Computed values

When UTaO5 (space group P222_1, orthorhombic) is calculated with r²SCAN+U shifted to the HSE06 gap, the refractive index at long wavelengths is 2.12, the electronic permittivity is 4.51, the refractive index at 589 nm is 2.18, the birefringence at long wavelengths is 0.146, the birefringence at 589 nm is 0.153 and the Abbe number is 25.
We ran r²SCAN shifted to the HSE06 gap on HoCuS2 (space group Pnma, orthorhombic) and found that its refractive index at long wavelengths is 2.59, its electronic permittivity is 6.68, its refractive index at 589 nm is 2.79, its birefringence at long wavelengths is 0.120, its birefringence at 589 nm is 0.182 and its onset of direct absorption at 1 per μm is 2.94 eV.
We ran r²SCAN+rVV10 shifted to the HSE06 gap on (CH3NH3)2AgInBr6 (space group P-3, trigonal) and found that its refractive index at long wavelengths is 1.84, its electronic permittivity is 3.37, its refractive index at 589 nm is 1.88, its birefringence at long wavelengths is 0.034, its birefringence at 589 nm is 0.035 and its Abbe number is 29.
We ran r²SCAN shifted to the HSE06 gap on HgP2 (space group P43212) and found that its refractive index at long wavelengths is 3.31, its electronic permittivity is 11.0, its refractive index at 589 nm is 4.25, its birefringence at long wavelengths is 0.024, its birefringence at 589 nm is 0.085 and its onset of direct absorption at 1 per μm is 1.99 eV.
We ran r²SCAN+rVV10 shifted to the HSE06 gap on Er(NO3)3 (space group P21/c) and found that its refractive index at long wavelengths is 1.70, its electronic permittivity is 2.90, its refractive index at 589 nm is 1.73, its birefringence at long wavelengths is 0.126, its birefringence at 589 nm is 0.134 and its Abbe number is 39.
When Cs4KReO6 (space group C2/m, monoclinic) is calculated with r²SCAN shifted to the HSE06 gap, the refractive index at long wavelengths is 1.97, the electronic permittivity is 3.90, the refractive index at 589 nm is 2.05, the birefringence at long wavelengths is 0.024, the birefringence at 589 nm is 0.028 and the Abbe number is 17.
When Sr3P2S8 (space group P-3m1) is calculated with r²SCAN shifted to the HSE06 gap, the refractive index at long wavelengths is 2.22, the electronic permittivity is 4.92, the refractive index at 589 nm is 2.31, the birefringence at long wavelengths is 0.042, the birefringence at 589 nm is 0.041 and the onset of direct absorption at 1 per μm is 3.63 eV.
When Ca3SiO (space group Pm-3m) is calculated with r²SCAN shifted to the HSE06 gap, the refractive index at long wavelengths is 3.81, the electronic permittivity is 14.5, the refractive index at 589 nm is 3.21, the onset of direct absorption at 1 per μm is 0.46 eV, the computed onset above band gap is 0.00 eV and the onset of direct absorption at 10 per μm is 1.11 eV.
When 2H-lead iodide is calculated with r²SCAN shifted to the HSE06 gap + SOC, the refractive index at long wavelengths is 2.58, the electronic permittivity is 6.66, the refractive index at 589 nm is 3.01, the birefringence at long wavelengths is 0.091, the birefringence at 589 nm is 0.275 and the onset of direct absorption at 1 per μm is 2.11 eV. When PbI2 (P-3m1) is measured, the refractive index is 2.7 and the electronic permittivity is 5.9 (2H, along c).
We ran r²SCAN shifted to the HSE06 gap on Rb2HgAcF8 (space group P-1) and found that its refractive index at long wavelengths is 1.61, its electronic permittivity is 2.59, its refractive index at 589 nm is 1.68, its birefringence at long wavelengths is 0.197, its birefringence at 589 nm is 0.268 and its onset of direct absorption at 1 per μm is 2.44 eV.
When C18H20N8NiO2 (space group P-1, triclinic) is calculated with r²SCAN+rVV10 shifted to the HSE06 gap, the refractive index at long wavelengths is 1.73, the electronic permittivity is 3.00, the refractive index at 589 nm is 1.76, the birefringence at long wavelengths is 0.241, the birefringence at 589 nm is 0.264 and the Abbe number is 32.
We ran r²SCAN+rVV10 shifted to the HSE06 gap on C10H13BiCl2O2 (space group P-1, triclinic) and found that its refractive index at long wavelengths is 1.82, its electronic permittivity is 3.32, its refractive index at 589 nm is 1.87, its birefringence at long wavelengths is 0.113, its birefringence at 589 nm is 0.122 and its Abbe number is 24.